Simulation summary

## wurtzite GaP, -0.75% (10-10) biaxial strain
GGA-PBEsol results
energy relative to the unstrained cell: 1.329 meV/atom
mean in-plane stress, positive in tension: -1.426 GPa